With hybrid DFT (HSE06), we obtain for the C<sub>Al</sub>-Mg<sub>Al</sub> associate in alpha-alumina [R-3c, #167] (charge +1, spin 1/2, about C1 symmetry, nucleus: Mg with 6 O at 1.94 to 2.27 Å, part of the defect, 1.96 Å from the atom with the most spin) (remark: the isotropic part lacks core polarization) a ²⁵Mg principal hyperfine coupling constant of smallest magnitude of 2.18 MHz, a principal value of A(²⁵Mg) with the second-largest magnitude of 3.12 MHz and a principal value of A(²⁵Mg) with the greatest magnitude of 3.19 MHz.
Calculations on Mg on Ga's site next to Si on Ga's site in β-Ga2O3 [C2/m] (charge +1, spin 1/2, on the Ga site with 4 O at a mean 1.84 Å and the Ga site with 6 O at a mean 2.00 Å, about C1 symmetry, nucleus: Mg with 6 O at 2.00 to 2.14 Å, part of the defect, 2.14 Å from the atom with the most spin) with hybrid DFT (HSE06) (remark: the isotropic part lacks core polarization) yield a ²⁵Mg principal hyperfine coupling constant of smallest magnitude of 1.20 MHz, a principal value of A(²⁵Mg) with the second-largest magnitude of 1.99 MHz and a principal value of A(²⁵Mg) with the greatest magnitude of 2.00 MHz.
With hybrid DFT (HSE06), we obtain for the Mg<sub>Si</sub>-F<sub>i</sub> associate in 4H-silicon carbide (4H polytype, charge 0, spin 1/2, on the quasi-cubic site of Si, about Cs symmetry, nucleus: Mg with 1 F at 1.79 Å, 4 C at 2.02 to 2.29 Å and 3 Si at 2.56 to 2.64 Å, part of the defect, 2.19 Å from the atom with the most spin) (remark: the isotropic part lacks core polarization) a ²⁵Mg principal hyperfine coupling constant of smallest magnitude of -4.11 MHz, a principal value of A(²⁵Mg) with the second-largest magnitude of 4.54 MHz and a principal value of A(²⁵Mg) with the greatest magnitude of 4.64 MHz.
With hybrid DFT (HSE06), we obtain for the Hf<sub>Mg</sub> defect in periclase (magnesium oxide) (charge 0, spin 1, about C2h symmetry, nucleus: Mg with 6 O at 2.07 to 2.11 Å, 3.05 Å from the atom with the most spin, mean of 2 alike) (remark: the isotropic part lacks core polarization) a ²⁵Mg principal hyperfine coupling constant of smallest magnitude of -2.40 MHz, a principal value of A(²⁵Mg) with the second-largest magnitude of -2.44 MHz and a principal value of A(²⁵Mg) with the greatest magnitude of -2.73 MHz.